Simulation summary

cubic Ta₃V₃C [Fd3̄m]; r2SCAN; bulk modulus 230 GPa
trigonal Nb₃TeI₇ [P3m1]; r2SCAN+rVV10; density 6.07 g/cm³; energy above competing phases -39 meV/atom; cohesive energy 3.67 eV/atom
ScPd6Sn [P4/mmm]; r2SCAN; formation energy -0.68 eV per atom
tetragonal Zr₄Au₂C₃ [P4/mmm]; r2SCAN; formation energy -0.72 eV per atom
tetragonal Be₂GeTe₄ [P4̄2c], (103)-oriented surface; r2SCAN+rVV10; surface energy 0.54 J/m²
triclinic Ti₁₅Sn₄WO₄₀ [P1], (110)-oriented surface; r2SCAN; surface energy 0.95 J/m²
CaYNi2Ga2 [P4mm], (001) surface, no spin; PBEsol; surface energy 0.63 J/m²
tetragonal Bi₄Au₂O₉ [P4̄2₁c], (001)-oriented surface; r2SCAN; surface energy 0.37 J/m²
CsAlO2 [Fd-3m]; r2SCAN+rVV10; magnetic moment 0.00 μB per atom
orthorhombic NbMo₂Si₆ [C222]; r2SCAN; bulk modulus 207 GPa
trigonal Bi₂NiPd₄Te₄ [P3m1]; r2SCAN; magnetic moment 0.00 μB per atom
cubic In₃TaTe₄ [I4̄3m], (310)-oriented surface; r2SCAN; surface energy 0.12 J/m²
cubic technetium dinitride [Pa3̄]; r2SCAN; calculated band gap 0.00 eV
Ba8Zr3TiSe2S14 [Cmmm]; HSE06; calculated band gap 1.01 eV
hexagonal IrAl₃ [P6₃/mmc]; r2SCAN; bulk modulus 165 GPa
LiSr2AlSb2Se [P2/m], neutral Se vacancy; r2SCAN; change of the net moment by a vacancy 0.00 μB
orthorhombic MgBeSe₂ [Pna2₁]; HSE06; calculated band gap 4.17 eV
orthorhombic Rb₂MgH₄ [Pnma], (001)-oriented surface; r2SCAN; ionization energy 4.36 eV
tetragonal Pt₂Ag₂Hg [I4/mmm], no spin; r2SCAN; shear modulus 39.4 GPa; Young's modulus 109 GPa
hexagonal Mn₅Ge₃B [P6₃/mcm]; r2SCAN; density 7.48 g/cm³; energy above competing phases 60 meV/atom; cohesive energy 3.95 eV/atom; states at Fermi level 0.34 per eV per atom
InGa2Te3 [C2/m]; r2SCAN+rVV10; exfoliation energy 14.0 meV/Å²
Ca3AlAs3 [Pnma]; r2SCAN; calculated band gap 1.08 eV
rhombohedral YIn(BO₃)₂ [R3̄]; HSE06; calculated least direct gap 6.29 eV; calculated band gap with spin-orbit coupling 5.82 eV; density 4.78 g/cm³; energy above competing phases 17 meV/atom
cubic LiCdBi [F4̄3m], hydrogen at an interstitial site (Hᵢ); r2SCAN+rVV10; binding energy of one added H atom -0.94 eV; volume that one added H atom takes up 8.5 Å³
2H-tungsten ditelluride, elements: metals; r2SCAN+rVV10; energy of the cheapest swap of two unlike atoms 6.13 eV
monoclinic Li₂MgZn₅In₁₀Te₄Se₁₈ [C2]; HSE06; calculated least direct gap 1.81 eV
Ag3Mg2AsO6 [P63/mcm]; HSE06; calculated band gap 2.09 eV
monoclinic Te₃S₂O₁₅ [C2/c]; r2SCAN+D4; bulk modulus 40 GPa
triclinic mercury(II) metavanadate [P1̄]; r2SCAN+rVV10; formation energy -2.07 eV per atom
monoclinic Sr₂V₃O₉ [Cc]; r2SCAN+U; magnetic moment 0.00 μB per atom
monoclinic Na₂Zr₇N₁₀ [P2₁/m], (001)-oriented surface; r2SCAN (remark: may be polar); surface energy 1.94 J/m²
epsilon-Ag₃Sn; r2SCAN+rVV10; density 9.95 g/cm³; energy above competing phases -1 meV/atom; cohesive energy 3.24 eV/atom; states at Fermi level 0.26 per eV per atom; vs lab value: density = 9.93 g/cm³ (Cu3Ti type (oP8))